Simulation summary

## cubic CaMgRb$_2$F$_6$ (No. 225), +0.5% uniaxial strain parallel to [001]
DFT (PBE) results
volume per atom: 16.1 Å^3/atom